CuAl (C2/m), H at a vacancy of Cu near Cu on Al's site, replacing one 4i Al atom whose nearest neighbor is Cu at 2.43 Å, cell with β = 125° by RPBE (remark: not checked against measurements) -> formation energy relative to that of H's most stable site (extreme Cu-rich limit, where a native defect costs no energy) 0.39 eV, formation energy relative to that of H's most stable site (extreme Al-rich limit, where a native defect costs no energy) 1.00 eV, formation energy relative to that of H's most stable site (chemical potentials midway between their two extremes) 0.60 eV